Computed values

InGa3TeSe3 (space group Cm), sheet, layer number N = 1 / SCAN+rVV10 (remark: doubtful) / E_vac − E_VBM 5.5 eV
Pb2Sn2Se3Te (space group Pmmm), neutral Te vacancy, 32-atom cell, from the pure elements / LDA / formation energy 1.9 eV